Task: estimate the GGA-PBE result for tetragonal GaPtMn2 (I-4m2).
Answer: net spin moment 0.2 μB/atom

Task: estimate the r²SCAN result for AgBaP7 (P21).
Answer: net spin moment 0.0 μB/atom

Q: What does r²SCAN give for NiMoSi (Imma)?
A: The net spin moment is 0.0 μB/atom.

Task: estimate the r2SCAN+U result for CoNi2O4 (Pmma).
Answer: net spin moment 0.0 μB/atom

Q: What does r²SCAN give for Sn6BaRb2 (P-31m)?
A: The net spin moment is 0.0 μB/atom.

Q: What does r²SCAN give for Mg2Ni3Be (P63/mmc)?
A: The net spin moment is 0.0 μB/atom.

Q: What does r2SCANh give for AlLiO2 (I-42d)?
A: The net spin moment is 0.0 μB/atom.

Q: What does r2SCAN+rVV10 give for Cs2KRhF6 (Fm-3m)?
A: The net spin moment is 0.0 μB/atom.

Task: estimate the GGA-PBE result for LiNaTe (P63/mmc).
Answer: net spin moment 0.0 μB/atom

Task: estimate the r2SCAN+U result for Co8O2(AsO6)(AsO4)2 (P-1).
Answer: net spin moment 0.0 μB/atom

Task: estimate the r²SCAN result for Sn2Ni2TaSc (P-4m2).
Answer: net spin moment 0.0 μB/atom

Q: What does r²SCAN give for Cu6Ca2P5 (I4/mmm)?
A: The net spin moment is 0.0 μB/atom.